ZrCu intermetallic (Cm); r²SCAN (remark: the magnetic order is undecided); net magnetic moment μ: 0.05 μ_B/atom
KMo<sub>2</sub>SbO<sub>8</sub> (P-1); r²SCAN; net magnetic moment μ: 0.00 μ_B/atom